Simulation summary

According to DFT (r2SCAN), an orthorhombic Cu2ClBr(010) slab (space group Pmc21, no. 26) (19.9 Å film) has an electron affinity χ of 4.0 eV.

At the DFT (r2SCAN) level, a tetragonal Ta2W2TiC5(110) slab (space group I4/mmm, no. 139) (6.6 Å film) (remark: doubtful: it includes the strain energy of another functional's geometry) shows a γ_surf of 1.5 J/m^2.

At the PBE+D3(BJ) level, CuPt-ordered Ga2PAs (space group R3m) shows a volume of 22 Å³/atom.

At the HSE06@PBE level, monoclinic SiGe (space group P21, no. 4) shows a computed VBM–CBM gap of 1.4 eV. In experiments on Si0.5Ge0.5 (alloy, amorphous), the optical gap is 1.43 eV (film, hydrogenated a-Si,Ge:H, about 50 at.% Ge, magnetron sputtered, Tauc plot).

At the DFT-LDA level, tetragonal Ti3HfCN3 (space group P4/mmm, no. 123) shows a density of states N(E) averaged over approximately E_F ± 0.4 eV of 0.389 states/eV per atom.

According to HSE06@PBE, a scheelite-type CaZnF4(001) slab (8.2 Å film) has a computed minimum direct band gap of 7.516 eV.

According to DFT (PBE), a neutral Cr-on-Au antisite in AuCrO2 (space group R-3m) (28-atom cell, from the pure elements) has an E_form of -0.7 eV.

At the DFT (PBE) level, orthorhombic WO2Br2 (tungsten dioxydibromide) (space group Pmma, no. 51) (remark: doubtful: it includes the strain energy of another functional's geometry) shows an enthalpy of formation of -1.6 eV atom⁻¹. Measurements on WO2Br2 (phase not stated) find a formation enthalpy of -170.3 kcal/mol (298 K).